First-principles data

At the PBE level, Sb substituting for Nb in Nb2CN (space group P-6m2) (12.5% Sb) (remark: doubtful) shows a density of states within about 0.4 eV of the Fermi energy of 0.474 states/eV per atom. At the r2SCAN level, NbCoTe2 (space group P2_1/c) shows a density of states within about 0.4 eV of the Fermi energy of 0.772 states/eV per atom. At the PW91 level, IrPd (space group P4/mmm) shows a density of states within about 0.4 eV of the Fermi energy of 1.363 states/eV per atom, a Voigt–Reuss–Hill shear modulus of 105.7 GPa, a polycrystalline Young's modulus (Hill) of 278.6 GPa, an alloy formation energy referenced to the Fm-3m phases of palladium and iridium of 190.0 meV per atom, a Poisson's ratio (Voigt–Reuss–Hill average) of 0.318 and a longitudinal wave speed c_L in a polycrystal of 4.855 km s⁻¹. At the r2SCAN level, Pb on the Sb site in Bi2SbSe3 (space group P-3m1) (1 in 4) shows a density of states within about 0.4 eV of the Fermi energy of 0.510 states/eV per atom. At the r2SCAN level, fluorite-type PtAl2 (space group Fm-3m) shows a density of states within about 0.4 eV of the Fermi energy of 0.376 states/eV per atom. At the WC level, Sb on the Ge site in ordered Ge0.125Si0.875 (space group R3) (1 in 4) shows a density of states within about 0.4 eV of the Fermi energy of 0.189 states/eV per atom. According to PBEsol, a neutral Si vacancy (site 4 of 4) in MoSi2C3 (space group P3m1) (48-atom cell) has a density of states within about 0.4 eV of the Fermi energy of 0.320 states/eV per atom. According to r2SCAN, a neutral vacancy on the Mo sublattice in HfZrWMo3 (space group R3m) (24-atom cell) has a density of states within about 0.4 eV of the Fermi energy of 0.718 states/eV per atom. At the r2SCAN level, Ru7B3 (space group P6_3mc) shows a density of states within about 0.4 eV of the Fermi energy of 0.822 states/eV per atom. At the r2SCAN+D3(BJ) level, α-argentic fluoride shows a density of states within about 0.4 eV of the Fermi energy of 0.502 states/eV per atom. According to r2SCAN, a neutral vacancy on the C sublattice (site 3 of 6) in TiTaNbC3 (space group Pm) (24-atom cell) has a density of states within about 0.4 eV of the Fermi energy of 0.315 states/eV per atom. At the r2SCAN level, O substituting for N (next to 3 Hf and 3 Ti) in HfTiVN3 (space group P3m1) (16.7% O) shows a density of states within about 0.4 eV of the Fermi energy of 0.500 states/eV per atom. At the TPSS level, strontium digallide (SrGa2) (space group P6/mmm) shows a density of states within about 0.4 eV of the Fermi energy of 0.427 states/eV per atom. At the PBE level, O on the N site (site 1 of 3) in HfZrNbN3 (space group C2) (1 in 15) shows a density of states within about 0.4 eV of the Fermi energy of 0.334 states/eV per atom. According to LAK, strontium iron arsenide (SrFe2As2) (space group I4/mmm) (remark: doubtful) has a density of states within about 0.4 eV of the Fermi energy of 0.683 states/eV per atom. According to PBEsol, Zr substituting for Ta in TaSi2 (space group P3112) (1 in 9) has a density of states within about 0.4 eV of the Fermi energy of 0.289 states/eV per atom. At the PBE level, a neutral C vacancy in TaWC (space group P3m1) (27-atom cell) shows a density of states within about 0.4 eV of the Fermi energy of 0.447 states/eV per atom. At the PW91 level, Au on the Ni site (next to 3 Al and 9 Ni) in Ni3Al4 (space group R-3m) (8.33% Au) shows a density of states within about 0.4 eV of the Fermi energy of 0.583 states/eV per atom. According to LDA, Bi on the Te site (site 2 of 4) in MoSTe (space group Pm) (25% Bi) has a density of states within about 0.4 eV of the Fermi energy of 0.483 states/eV per atom. According to rev-vdW-DF2, Cd on the Al site (next to 8 Al and 4 Nb) in TiNbAl6 (space group P4/mmm) (1 in 24) has a density of states within about 0.4 eV of the Fermi energy of 0.379 states/eV per atom. At the LAK level, TiIrSi2 (space group P2_1/m) shows a density of states within about 0.4 eV of the Fermi energy of 0.477 states/eV per atom. According to r2SCAN, W on the Ta site in TaVC2 (space group R-3m) (1 in 7) has a density of states within about 0.4 eV of the Fermi energy of 0.410 states/eV per atom. According to r2SCAN, YNi4B (space group P6/mmm) has a density of states within about 0.4 eV of the Fermi energy of 0.541 states/eV per atom. At the LDA level, B2 YIn shows a density of states within about 0.4 eV of the Fermi energy of 0.537 states/eV per atom. According to r2SCAN, Sb on the Si site in C54 titanium disilicide (space group Fddd) (under +2.4% of biaxial strain in the (001) plane, 6.25% Sb) has a density of states within about 0.4 eV of the Fermi energy of 0.314 states/eV per atom. At the vdW-DF2 level, K on the Ba site in Ba2CaIrO6 (space group Fm-3m) (1 in 6) (remark: doubtful) shows a density of states within about 0.4 eV of the Fermi energy of 0.630 states/eV per atom. At the PBE level, YRu2Si2 (space group I4/mmm) shows a density of states within about 0.4 eV of the Fermi energy of 0.477 states/eV per atom. At the LDA level, Sb on the Cu site in a sheet of SnCuO2 (25% Sb) (remark: doubtful: the average over energy may be far from the value at the Fermi level itself, and can even change the other way) shows a density of states within about 0.4 eV of the Fermi energy of 0.175 states/eV per atom. At the PBE level, F on the H site in MoH (space group P4_2/mmc) (12.5% F) shows a density of states within about 0.4 eV of the Fermi energy of 0.486 states/eV per atom. According to PBE+D3(BJ), Sr on the Ba site (10-fold site) in Ba7Ga4As9 (space group Pmmn) (1 in 14) has a density of states within about 0.4 eV of the Fermi energy of 0.080 states/eV per atom. According to PBE, B on the C site (site 1 of 4) in Hf6ZrC4N3 (space group R3m) (25% B) has a density of states within about 0.4 eV of the Fermi energy of 0.247 states/eV per atom. According to revPBE, Bi on the Ta site in TaW2N3 (space group R32) (under +2% of biaxial strain in the (0001) plane, 1 in 4) has a density of states within about 0.4 eV of the Fermi energy of 0.432 states/eV per atom.